LiMgPtSn (space group #216) by r²SCAN => formation energy per atom -0.71 eV atom⁻¹